Calculated properties

r2SCAN+rVV10 predicts that trigonal BaSn2TeSe2 (space group P-3m1) has a calculated Eg^dir of 0.94 eV.

PBEsol predicts that Sn7Sb2Te2 (space group R-3m) has a ρ_calc of 6.64 g/cm³, a formation energy with respect to competing phases of 22 meV per atom and a DOS(EF) of 0.19 per eV per atom.

r2SCAN+rVV10 gives the (210) surface of orthorhombic IrTe3 (space group Pca21) (remark: perhaps lowered by a distortion) a surface energy γ of 0.70 J m-2.

Boltzmann equation in r2SCAN predicts that monoclinic Ga3Al5O12 (space group Pm) (temperature: 300) has a lattice thermal conductivity (κxx + κyy + κzz)/3 at 300 K in r2SCAN of 21.9 W/mK, a lattice contribution to the thermal conductivity along the least conducting axis at 300 K, calculated by solving the BTE with the r²SCAN functional of 13.96 W/mK, a ratio of κL in the most conductive direction to that in the least conductive at 300 K (Boltzmann transport, r²SCAN) of 2.37, an average frequency-normalised phonon linewidth at 300 K (Boltzmann transport, r2SCAN) of 0.86 % and a fraction of the phonon thermal conductivity carried by interband tunneling at 300 K (r2SCAN BTE) of 2.15 %.

HSE06 gives orthorhombic Ni5Al6O14 (space group Cmmm) a calculated band gap of 4.08 eV.

r2SCAN+rVV10 predicts that monoclinic Cs4ZnBeSn2Te8 (space group Cc) has a magnetic moment per atom of 0.00 μ_B/atom.

r2SCAN+rVV10 gives orthorhombic Cd2ZnSe3 (space group Imm2) a formation energy per atom of -0.75 eV/atom.

r2SCAN predicts that ReAlGe (space group I4mm) has a volume of 14.2 Å^3/atom.

G0W0 with spin-orbit coupling predicts that MgZnS2 (space group P-4m2) has a calculated band gap of 4.50 eV.

r2SCAN gives monoclinic Tl2LuSc5Te10 (space group Pm) a lattice thermal conductivity κa at 300 K from r2SCAN BTE calculations of 0.30 W/mK, a r2SCAN lattice thermal conductivity κL in the b direction at 300 K from the phonon Boltzmann equation of 0.69 W/mK, a c-axis lattice thermal conductivity at 300 K from the Boltzmann transport equation with r2SCAN of 0.23 W/mK, a thermal-conductivity-weighted median phonon mean free path at 300 K from r2SCAN BTE calculations of 2.1 nm, an average lattice thermal conductivity κL at 300 K without isotope scattering (Boltzmann transport equation, r2SCAN) of 0.41 W/mK and a proportion of heat-carrying phonon scattering due to four-phonon interactions in an r2SCAN BTE calculation at 300 K of 21.0 %.

Boltzmann transport at a constant relaxation time (r2SCAN's bands fitted to HSE06's, with spin-orbit coupling) predicts that trigonal ZrMoTe2S2 (space group P-3m1) (temperature: 300, bands: hse06, doping: 20) has a constant-relaxation-time thermoelectric power for 10²⁰ electrons/cm³ at 300 K of -109 μV K⁻¹, an electron m*_cond at n = 10²⁰ cm⁻³ and 300 K of 0.70 m_0, an n-type Fermi surface complexity factor Nv*K* at 10²⁰ cm⁻³ and 300 K of 3.0, a maximum n-type power factor at 300 K (τ = 10 fs) of 8.7 μW/(cm K²), a maximum n-type power factor along the best axis at 300 K (τ = 10 fs) of 13.0 μW/(cm K²) and an n-type PF_best/PF_worst at 300 K and the optimal doping for the best axis of 1000.

HSE06 predicts that Ta2Fe4GaAl (space group R-3m) has a calculated Eg^dir of 1.98 eV and a calculated SOC-corrected band gap of 1.66 eV.

phonons at Γ and the response to a field (r2SCAN) predicts that LuCuTe2 (space group P3m1) (temperature: 900, bands: hse06, carriers: electrons, doping: 19) has a static dielectric constant used in AMSET of 17.0 and an effective polar phonon energy of 17 meV.

HSE06 predicts that monoclinic Al2SnO5 (space group C2/c) has a calculated Eg^dir of 5.21 eV and a calculated SOC-corrected band gap of 5.18 eV.

HSE06 with independent particles, at long wavelengths predicts that trigonal Pb4CuSe4Br (space group P3m1) (wavelength: 248) has a long-wavelength refractive index (HSE06-IPA) of 3.48 and a static-limit birefringence Δn(0) at the HSE06 independent-particle level of 0.072.

r2SCAN predicts that Al2Ta6O11 (space group P-3m1) has a shear modulus G of 108 GPa and a tensile modulus of 280 GPa.